Computed values

## bare NbN(100), recoil ejection of N from the surface, kick along the outward normal to the N atom, which has 5 N-Nb bonds to the surface and is outermost, 0.78 nm² cell at 0 K, one trajectory after a recoil of 7.93 eV
r2SCAN molecular dynamics results
force on nitrogen directed back towards the surface at 5.23 fs: 2.68 eV/Å
force on nitrogen directed back towards the surface at 10.97 fs: 4.43 eV/Å
force on nitrogen directed back towards the surface at 16.76 fs: 4.73 eV/Å
force on nitrogen directed back towards the surface at 26.43 fs: 2.27 eV/Å
force on nitrogen directed back towards the surface at 40.92 fs: 0.72 eV/Å
force on nitrogen directed back towards the surface at 57.76 fs: 0.29 eV/Å

## antipolar Pbca ZrO2 co-doped with 6.25% Gd and 6.25% Ga on the cation sublattice and charge-compensated by 3.12% vacancies on the O sublattice, zero stress, one Zr28Gd2Ga2O62 special quasirandom structure (SQS)
PBEsol results
remark: not checked against measurements
smallest pseudocubic lattice constant: 5.057 Å
intermediate pseudocubic lattice constant: 5.104 Å
longest pseudocubic lattice constant: 5.203 Å